Simulation summary

W2N [I41/amd], randomly placed H atoms on N sites, 12.0 per 100 lattice sites, or 36% of the N sites; DFT (PBEsol); typical H–H NN distance: 2.81 Å; typical separation of H from its nearest N neighbour: 2.91 Å; typical separation of H from its nearest W neighbour: 2.01 Å; typical N–N NN distance: 2.81 Å; typical separation of N from its nearest W neighbour: 2.08 Å; typical W–W NN distance: 2.74 Å
titanium carbide [Fm-3m], random distribution of H on the C sublattice, 12.0 defects per 100 lattice sites, i.e. 24% of the C sublattice; DFT (PBEsol); typical H–H NN distance: 2.98 Å; typical separation of H from its nearest C neighbour: 2.97 Å; typical separation of H from its nearest Ti neighbour: 2.09 Å; typical C–C NN distance: 3.01 Å; typical separation of C from its nearest Ti neighbour: 2.06 Å; typical Ti–Ti NN distance: 2.92 Å
zirconium nitride [Fm-3m], random distribution of H on the N sublattice, 12.0 defects per 100 lattice sites, i.e. 24% of the N sublattice; DFT (PBEsol); typical H–H NN distance: 3.21 Å; typical separation of H from its nearest N neighbour: 3.19 Å; typical separation of H from its nearest Zr neighbour: 2.25 Å; typical N–N NN distance: 3.19 Å; typical separation of N from its nearest Zr neighbour: 2.23 Å; typical Zr–Zr NN distance: 3.14 Å